{"compound": "elementary step CH3OH* → CH2OH* + H* on the Ru(0001) surface precovered by 1.9 chd nm⁻²", "system": "1.59 nm² cell, chd: 1,3-cyclohexadiene", "method": "harmonic transition-state theory on r2SCAN+rVV10//rev-vdW-DF2", "remark": "the same calculation in rev-vdW-DF2 missed its lab check on clean surfaces' barriers", "lg(k_fwd/s⁻¹) at 200 °C": 4.2, "lg(k_fwd/s⁻¹) at 300 °C": 5.6, "lg(k_fwd/s⁻¹) at 400 °C": 6.5, "log10 of the reverse rate constant in s⁻¹ at 300 °C, per site at unit coverages": 2.5}